Crystal	Symmetry	Method	Enthalpy of formation [eV/atom]
HgPbS2	P-4m2	RPA@r2SCAN	-0.3